First-principles data

r2SCAN+rVV10 run on Y2ScN3 (P-3m1) finished: cell volume per atom = 13.5 Å³/atom
rev-vdW-DF2 run on CdSbP (R3m) finished: cell volume per atom = 23.5 Å³/atom
r2SCAN+rVV10 run on Ga2PbTe (I-42d), (001) surface finished: surface energy = 0.55 J/m2
r²SCAN run on SrRu2 (Fd-3m) finished: current spin polarisation (positive for majority spin) = -7 %, minimum plasma frequency over all directions = 5.64 eV, largest principal value of the plasma frequency tensor = 5.64 eV, ρλ = 9.0 10⁻¹⁶ Ω m², best-axis ρλ product = 9.0 10⁻¹⁶ Ω m², resistivity × electron MFP, worst axis = 9.0 10⁻¹⁶ Ω m²
r²SCAN run on Ge2Te3 (C2/m) finished: crystal density = 4.51 g cm⁻³, decomposition energy ΔEd (compound minus competing phases) = 21 meV per atom, cohesive energy = 2.95 eV/atom
r2SCAN+rVV10 run on MgZr5N6 (C2/m) finished: crystal density = 6.66 g cm⁻³, decomposition energy ΔEd (compound minus competing phases) = 17 meV per atom, cohesive energy = 6.96 eV/atom, density of states at the Fermi energy = 0.26 per eV per atom
r2SCAN+rVV10 run on ordered BeGeAs0.5P1.5 (C2) finished: enthalpy of formation = -0.31 eV/atom
r²SCAN run on ZrBe13 (Fm-3c) finished: calculated band-gap energy = 0.00 eV [measured: band gap 0 eV (a metal, no gap)]
Meep, on r2SCAN+rVV10 run on AgNb2Te4 (Pm) finished: wire-grid polarizer extinction ratio at 248 nm = 33.0 dB, wire-grid polarizer transmittance at 248 nm = 46 %
r²SCAN run on ZrTe4 (P4/mcc) finished: net magnetic moment μ = 0.00 μ_B/atom
Boltzmann equation in r2SCAN run on Zn3InAlO6 (R3m) finished: off-diagonal share of κ_lat at 300 K with the r2SCAN meta-GGA = 0.89 %, ratio of κL in the most conductive direction to that in the least conductive at 300 K (Boltzmann transport, r²SCAN) = 2.04, r2SCAN BTE phonon thermal conductivity κph in the direction of poorest heat conduction at 300 K = 15.01 W/m-K, mean relative phonon linewidth at 300 K (r2SCAN) = 1.0 %, direction-averaged lattice contribution to the thermal conductivity at 300 K from Boltzmann transport theory at the r2SCAN level = 25.37 W/m-K
r²SCAN run on Ti3Cu2O (P4132) finished: bulk modulus = 164 GPa
r²SCAN run on MnCu4In (P63mc) finished: shear modulus = 47 GPa, elastic modulus = 125 GPa
the bands' velocities (r2SCAN, with PBEsol's spin-orbit correction) run on Y4HfN5 (C2/m), spin-orbit: if heavy finished: unscreened plasma frequency (r2SCAN, spin-orbit corrected where applicable) = 4.17 eV
Boltzmann equation in r2SCAN run on calcium ferrite-type CaAl2O4 finished: fractional contribution of intermode tunnelling to κph at T = 300 K from the phonon Boltzmann equation in r2SCAN = 5.41 %, ratio of κL in the most conductive direction to that in the least conductive at 300 K (Boltzmann transport, r²SCAN) = 2.29, r2SCAN BTE phonon thermal conductivity κph in the direction of poorest heat conduction at 300 K = 9.70 W/m-K, average frequency-normalised phonon linewidth at 300 K (Boltzmann transport, r2SCAN) = 1.01 %, direction-averaged lattice contribution to the thermal conductivity at 300 K from Boltzmann transport theory at the r2SCAN level = 14.17 W/m-K, isotropically averaged lattice contribution to the thermal conductivity for a crystallite size of 20 nm at 300 K (DFT, r2SCAN) = 7.07 W/m-K
r²SCAN run on Zr6CuO (P-1) finished: calculated band-gap energy = 0.00 eV